r²SCAN+rVV10 shifted to the HSE06 gap predicts that monoclinic C$_{4}$H$_{10}$N$_{4}$O$_{6}$ (P2$_{1}$/c, no. 14) has a principal refractive index at 589 nm (axis inclined 31° to c) of 1.46, a principal refractive index at 589 nm (36° from a) of 1.68 and a RI at 589 nm (along b) of 1.73.
DFT-r2SCAN gives monoclinic CuF$_{8}$H$_{2}$Rb (C2/m, no. 12) a convex hull distance ΔE$_{hull}$ of 54 meV per atom, an atomisation energy per atom of 2.98 eV/atom and a volumetric mass density of 2.99 g/cm³.
r²SCAN+rVV10 gives orthorhombic AsP$_{2}$Sr$_{6}$ (Pnnm, no. 58) a volume of 39 Å³/atom.
r²SCAN+U gives trigonal BaMnO$_{6}$Tc (P312, no. 149) a magnetic moment of 0.0 Bohr magnetons per atom.
DFT-r2SCAN predicts that orthorhombic CrPW (Pnma, no. 62) has an incompressibility of 247 GPa.
DFT-HSE06 predicts that C4H8CuF2N2O2 (P21/c) has a calculated band gap E$_{g}$ of 3.9 eV.
DFT-r2SCAN predicts that tetragonal B$_{4}$Co$_{4}$Er (P4$_{2}$/nmc, no. 137) has an Er 5d partial density of states at the Fermi level per eV per Er atom of 0.26, a Co 3d partial density of states at the Fermi level per eV per Co atom of 0.51 and a B 2p partial density of states at the Fermi level per eV per B atom of 0.16.
DFT-r2SCAN gives tetragonal Ag$_{4}$CuSc$_{5}$ (P4/mmm, no. 123) (remark: metallic, and in good metals electrons carry most of the heat) a Pugh's ratio B/G of 2.49, a v$_{l}$ of 4.73 km/s, a sound velocity v$_{T}$ (shear mode) of 2.42 km/s, an average acoustic velocity of 2.71 km/s, a θ$_{D}$ of 301 K and a minimum lattice thermal conductivity κ$_{min}$ of 0.74 W m⁻¹ K⁻¹.
DFT-r2SCAN gives Ca2FeIr4Ge3 (P-4m2) a magnitude of the spin contribution to the iron magnetic moment in the presence of SOC of 3.10 μ_B.
DFT-r2SCAN predicts that monoclinic BaGa$_{2}$O$_{8}$Si$_{2}$ (P2$_{1}$/c, no. 14) has a barium 5p occupation number per atom of 5.9, an occupied Ba 5p band center relative to the valence band maximum of -9.91 eV, a gallium 4s occupation number per atom of 0.5, an occupied Ga 4s band center relative to the valence band maximum of -5.96 eV, a gallium 4p occupation number per atom of 0.8 and an occupied Ga 4p band center relative to the valence band maximum of -3.42 eV.
DFT-r2SCAN predicts that orthorhombic Hf$_{2}$PdZn$_{3}$ (Fmmm, no. 69) has a formation energy of -0.4 eV/atom.
r²SCAN+U+rVV10 shifted to the HSE06 gap predicts that monoclinic Br$_{6}$CoV (C2/m, no. 12) has a principal refractive index at 589 nm (axis inclined 3° to c) of 0.84, a refractive index (589 nm, nearly ⊥ bc plane) of 2.06 and a RI at 589 nm (along b) of 2.68.
DFT-r2SCAN predicts that hexagonal GaSn$_{2}$Zr$_{6}$ (P$\bar{6}$2m, no. 189) has an elastic shear modulus of 63.8 GPa, a Young's modulus of elasticity of 161 GPa, a Poisson coefficient of 0.26, a volumetric mass density of 7.08 g/cm³, a bulk modulus of 113 GPa and a universal elastic anisotropy (A$_{U}$) of 0.21.
DFT-r2SCAN gives rhombohedral Al$_{2}$MgMnPt$_{4}$ (R$\bar{3}$m, no. 166) a manganese 3d occupation number per atom of 5.5, a mean energy of the filled manganese 3d states measured from the Fermi level of -3.35 eV, a platinum 5d occupation number per atom of 9.2, a mean energy of the filled platinum 5d states measured from the Fermi level of -3.96 eV, an aluminum 3p occupation number per atom of 2.5 and a mean energy of the filled aluminum 3p states measured from the Fermi level of -4.56 eV.
DFT-r2SCAN predicts that orthorhombic Ni$_{4}$P$_{4}$Sr$_{3}$ (Immm, no. 71) has an interband part of Im ε(ω) at a photon energy of 3 eV of 6.3 and an interband part of Im ε(ω) at a photon energy of 5 eV of 6.4.
DFT-r2SCAN predicts that rhombohedral La$_{2}$Y$_{3}$ (R$\bar{3}$m, no. 166) (remark: metallic, and in good metals electrons carry most of the heat) has a Pugh's ratio B/G of 1.44, a v$_{l}$ of 3.43 km/s, a sound velocity v$_{T}$ (shear mode) of 2.06 km/s, an average acoustic velocity of 2.28 km/s, a θ$_{D}$ of 208 K and a minimum lattice thermal conductivity κ$_{min}$ of 0.39 W m⁻¹ K⁻¹.